Crystal & Space group & Theory & Lowest optical phonon at the zone centre (negative if imaginary) [cm⁻¹] \\
\hline
N$_{3}$Cl & Cmc2$_{1}$, orthorhombic & r2SCAN+D3(BJ) & 69.86 \\
Sr$_{3}$La$_{3}$AlGa$_{2}$Si$_{3}$ & C2, monoclinic & PBEsol & 79.03 \\